Computed values

According to r2SCAN on HSE06 geometries, Cu substituting for Zn next to Na substituting for Zn (Cu$_\text{Zn}$–Na$_\text{Zn}$) in zincite (ZnO) (charge 0, spin 1, about Cs symmetry, nucleus: Zn with 4 O at 1.96 to 1.97 Å, 3.25 Å from the atom with the most spin, mean of 2 alike) has a quadrupole coupling eQVzz/h of ⁶⁷Zn of 6.20 MHz and a net spin on the atom (in its Voronoi cell) of 0.009 electrons.